Computed values

## monoclinic Sr4O(SeO3)Se2 (Pm, No. 6)
r2SCAN meta-GGA results
remark: signs depend on the cell's orientation
piezoelectric strain coefficient (d31): -3.3 pC/N
piezoelectric strain coefficient (d32): -21.1 pC/N
piezoelectric strain coefficient (d33): 23.4 pC/N
piezoelectric strain coefficient (d35): 5.1 pC/N

## BaAlSi5O2N7 (P1)
r2SCAN meta-GGA results
remark: signs depend on the cell's orientation
piezoelectric strain coefficient (d21): -1.0 pC/N
piezoelectric strain coefficient (d22): 2.9 pC/N
piezoelectric strain coefficient (d23): -1.9 pC/N
piezoelectric strain coefficient (d24): 6.6 pC/N
piezoelectric strain coefficient (d25): -3.5 pC/N
piezoelectric strain coefficient (d26): 0.3 pC/N

## orthorhombic bismuth oxyiodate (BiO(IO3)) (Pca2_1, No. 29)
r2SCAN+rVV10 and r2SCAN results
remark: signs depend on the cell's orientation
piezoelectric strain coefficient (d15): 33.2 pC/N
piezoelectric strain coefficient (d24): 1.5 pC/N
piezoelectric strain coefficient (d31): 6.6 pC/N
piezoelectric strain coefficient (d32): -2.5 pC/N
piezoelectric strain coefficient (d33): 19.1 pC/N

## monoclinic Ca2CrO3(PO4) (Cm, No. 8)
r2SCAN+U and HSE06 results
remark: signs depend on the cell's orientation
piezoelectric strain coefficient (d11): 3.9 pC/N
piezoelectric strain coefficient (d12): -0.1 pC/N
piezoelectric strain coefficient (d13): -2.0 pC/N
piezoelectric strain coefficient (d15): -4.4 pC/N
piezoelectric strain coefficient (d24): 26.0 pC/N
piezoelectric strain coefficient (d26): -31.2 pC/N

## triclinic ZnInGaSeS3 (P1, No. 1)
r2SCAN meta-GGA results
remark: signs depend on the cell's orientation
piezoelectric strain coefficient (d21): 0.0 pC/N
piezoelectric strain coefficient (d22): 0.2 pC/N
piezoelectric strain coefficient (d23): -0.1 pC/N
piezoelectric strain coefficient (d24): -2.7 pC/N
piezoelectric strain coefficient (d25): -4.6 pC/N
piezoelectric strain coefficient (d26): 0.4 pC/N

## trigonal Mg2ZnAs2 (P3m1, No. 156)
r2SCAN meta-GGA results
remark: signs depend on the cell's orientation
piezoelectric strain coefficient (d15): -34.0 pC/N
piezoelectric strain coefficient (d22): 4.2 pC/N
piezoelectric strain coefficient (d31): 6.4 pC/N
piezoelectric strain coefficient (d33): -19.8 pC/N

## Ca2AlVO5 (Cm)
r2SCAN+U and HSE06 results
remark: signs depend on the cell's orientation
piezoelectric strain coefficient (d11): -0.4 pC/N
piezoelectric strain coefficient (d12): -2.5 pC/N
piezoelectric strain coefficient (d13): 1.5 pC/N
piezoelectric strain coefficient (d15): -2.9 pC/N
piezoelectric strain coefficient (d24): 3.7 pC/N
piezoelectric strain coefficient (d26): -3.6 pC/N